* antifluorite dirubidium oxide [No. 225]: DFT (r2SCAN) conduction-band density of states effective mass 0.37 mₑ, lightest principal electron mass 0.37 mₑ, heaviest principal electron mass 0.37 mₑ, energy separation to the next conduction band at the CBM 3.16 eV, valence-band DOS effective mass 15.16 mₑ, smallest principal effective mass of holes 4.33 mₑ
* LiSbS2 [No. 43]: rev-vdW-DF2 net spin moment 0.0 μ_B/atom
* Sr2SnSiO6 [No. 225]: DFT (r2SCAN) volume per atom 11 Å³/atom
* half-Heusler CuCdSb: r²SCAN, from the optical spectrum plasma frequency of the conduction electrons 4.98 eV
* Pd3Pb [Pm-3m]: r²SCAN, from the Fermi surface mean free-carrier plasma frequency ω_pl 1.82 eV
* Ba2CdWO6 [C2/m]: hybrid DFT (HSE06) enthalpy of formation -2.4 eV per atom
* K2YScO4 [No. 10]: DFT (r2SCAN) electronic dielectric constant 3.48, min ω_opt(Γ) 107 1/cm, frequency of the highest optical mode at the Γ point (LO–TO splitting included) 584 1/cm, ω_min of the polar optical modes 107 1/cm, static birefringence Δn(0) 2.10
* CsCuH2 [No. 15]: hybrid DFT (HSE06) computed minimum direct band gap 2.32 eV
* KTaMoO6 [No. 35], gap: G0W0, wavelength: 285, thickness: 500: an independent-particle absorption spectrum (r²SCAN, shifted to G0W0's gap) computed optical absorption edge minus bandgap 0.87 eV, refractive index at a wavelength of 285 nm 3.25, birefringence value (Δn) at λ = 285 nm 0.161
* CsZn4As3 [P4/mmm], temperature: 300: DFT (r2SCAN) lattice thermal conductivity along the most conductive direction at 300 K (BTE, r2SCAN) 1.98 W m⁻¹ K⁻¹, isotropic average of the lattice thermal conductivity tensor at 300 K without isotopic disorder (phonon Boltzmann equation, r2SCAN meta-GGA) 1.52 W m⁻¹ K⁻¹, mean relative phonon linewidth at 300 K (r2SCAN) 6.7 %, wave-like tunneling fraction of the lattice thermal conductivity at 300 K calculated with r2SCAN 11 %, τ_4ph⁻¹/τ_tot⁻¹ for heat-carrying modes (r2SCAN-BTE, T = 300 K) 17 %, Λ_50 at 300 K (phonon BTE, r2SCAN) 7.6 nm
* potassium hydride (KH) [No. 225]: an optimally tuned hybrid (PBE-based) computed smallest vertical gap minus fundamental gap at the optimally tuned hybrid level 0.00 eV, tuned short-range exact-exchange admixture 46.8 %, position variance ⟨r²⟩ − ⟨r⟩² of the tuning Wannier function 1.65 Å²
* marcasite-type FeSe2 [Pnnm]: DFT (r2SCAN) electronic dielectric constant 18.09, lowest optical phonon frequency 153 1/cm, frequency of the highest optical mode at the Γ point (LO–TO splitting included) 353 1/cm, highest principal index of refraction 4.51, mean Born dynamical charge on Fe -4.05 e
* CaPbS2 [No. 166]: r²SCAN+rVV10 volume per atom 25 Å³/atom
* lead bismuth oxybromide (PbBiO2Br) [No. 107]: DFT (r2SCAN) enthalpy of formation -1.3 eV per atom
* NaYZnSe3 [No. 160]: r²SCAN+rVV10 crystal density 4.69 g cm⁻³, decomposition energy (negative if stable) 44 meV per atom, crystal binding energy relative to isolated atoms 4.11 eV per atom
* NaB2N2 [No. 26]: r²SCAN+rVV10 crystal density 1.47 g cm⁻³, decomposition energy (negative if stable) 90 meV per atom, crystal binding energy relative to isolated atoms 5.70 eV per atom, electronic DOS g(E_F) 0.09 per eV per atom